Formula; Symmetry; Functional; Volumetric mass density [g/cm^3]; Mean nearest-neighbour distance [angstrom]; Cell parameter a [angstrom]; b-axis length [angstrom]; c-axis length [angstrom]; ⟨dNN⟩ (Nb site, 6-fold coordination) [angstrom]
ZrNbO4; P21212; r²SCAN; 5.610; 2.004; 4.847; 5.284; 5.735; 2.055